{"formula": "protactinium dicarbide", "sg": "I4/mmm", "case": "(110) surface plane", "xc": "r²SCAN+rVV10", "vacuum work function [eV]": 2.4}
{"formula": "Sc6SeS5", "sg": "C2/m", "case": "(10-1) surface plane", "xc": "r²SCAN+rVV10", "vacuum work function [eV]": 2.8}
{"formula": "Ga2AsSe", "sg": "P4/mmm", "case": "(101) surface plane", "xc": "r²SCAN", "vacuum work function [eV]": 4.6}
{"formula": "Sc5Cu2", "sg": "C2/c", "case": "(311) surface", "xc": "r²SCAN", "vacuum work function [eV]": 2.9}
{"formula": "CeB4", "sg": "P4/mbm", "case": "(111) surface", "xc": "r²SCAN", "vacuum work function [eV]": 2.7}
{"formula": "titanium copper nitride Ti3CuN", "sg": "Cmcm", "case": "(010) surface plane", "xc": "r²SCAN", "vacuum work function [eV]": 4.1}
{"formula": "RaAg", "sg": "P63/mmc", "case": "(0001) surface", "xc": "r²SCAN+rVV10", "vacuum work function [eV]": 2.5}
{"formula": "Sc5Pb3 intermetallic", "sg": "P63/mcm", "case": "(0001) surface plane", "xc": "r²SCAN", "vacuum work function [eV]": 2.9}
{"formula": "Li3LaPt2 intermetallic", "sg": "C2/m", "case": "(20-1) surface plane", "xc": "r²SCAN", "vacuum work function [eV]": 2.7}
{"formula": "Nd2SiS", "sg": "I41/amd", "case": "(100) surface plane", "xc": "r²SCAN+rVV10", "vacuum work function [eV]": 3.6}
{"formula": "CsCl-type LuRh", "case": "(221) surface plane", "xc": "r²SCAN", "vacuum work function [eV]": 3.3}
{"formula": "tantalum niobium telluride TaNb2Te6", "sg": "C2/m", "case": "(20-1) surface plane", "xc": "r²SCAN+D4", "vacuum work function [eV]": 4.9}
{"formula": "Ti3P-type Ta3Si", "case": "(210) surface plane", "xc": "r²SCAN", "vacuum work function [eV]": 3.8}
{"formula": "uranium hafnium nitride UHf4N6", "sg": "Cmcm", "case": "(001) surface plane", "xc": "r²SCAN", "vacuum work function [eV]": 2.8}
{"formula": "Sc5C2N2", "sg": "R-3m", "case": "(0001) surface plane", "xc": "r²SCAN", "vacuum work function [eV]": 4.4}
{"formula": "KPtSb2", "sg": "Cmcm", "case": "(100) surface", "xc": "r²SCAN+rVV10", "vacuum work function [eV]": 3.5}
{"formula": "hafnium nitride Hf7N8", "sg": "P-1", "case": "(212) surface plane", "xc": "r²SCAN", "vacuum work function [eV]": 2.2}
{"formula": "Sr3Rh2Sn7 intermetallic", "sg": "Cmmm", "case": "(110) surface plane", "xc": "r²SCAN", "vacuum work function [eV]": 3.9}
{"formula": "barium silver germanide BaAg2Ge2", "sg": "I4/mmm", "case": "(112) surface plane", "xc": "r²SCAN", "vacuum work function [eV]": 3.6}
{"formula": "barium palladium arsenide BaPd2As2", "sg": "I4/mmm", "case": "(112) surface plane", "xc": "r²SCAN", "vacuum work function [eV]": 3.5}
{"formula": "Rh2InGa intermetallic", "sg": "P4/mmm", "case": "(102) surface plane", "xc": "r²SCAN", "vacuum work function [eV]": 4.8}
{"formula": "TbNi2B2C", "sg": "I4/mmm", "case": "(110) surface plane, no spin", "xc": "r²SCAN", "vacuum work function [eV]": 3.7}
{"formula": "ScPdGa intermetallic", "sg": "Pnma", "case": "(101) surface plane", "xc": "r²SCAN", "vacuum work function [eV]": 3.7}
{"formula": "Zr2Co2Zn", "sg": "P4/mbm", "case": "(100) surface", "xc": "r²SCAN", "vacuum work function [eV]": 4.1}
{"formula": "TmPt3Si2", "sg": "C2/m", "case": "(001) surface", "xc": "r²SCAN", "vacuum work function [eV]": 3.4}
{"formula": "MnFe8 intermetallic", "sg": "I4/mmm", "case": "(301) surface plane", "xc": "r²SCAN", "vacuum work function [eV]": 4.7}
{"formula": "HfTi3N", "sg": "C2/m", "case": "(001) surface", "xc": "r²SCAN", "vacuum work function [eV]": 4.6}
{"formula": "nickel gallium arsenide Ni8GaAs2", "sg": "Immm", "case": "(001) surface plane, no spin", "xc": "r²SCAN+rVV10", "vacuum work function [eV]": 4.9}
{"formula": "Ti2Ta3Mo4 intermetallic", "sg": "I4/mmm", "case": "(101) surface plane", "xc": "r²SCAN", "vacuum work function [eV]": 3.8}
{"formula": "LaPdIn2 intermetallic", "sg": "Cmcm", "case": "(130) surface plane", "xc": "r²SCAN", "vacuum work function [eV]": 3.5}
{"formula": "lanthanum yttrium germanide LaY2Ge4", "sg": "Immm", "case": "(112) surface plane", "xc": "r²SCAN", "vacuum work function [eV]": 3.7}
{"formula": "magnesium rhodium germanide Mg2RhGe2", "sg": "C2/m", "case": "(20-1) surface plane", "xc": "r²SCAN", "vacuum work function [eV]": 3.6}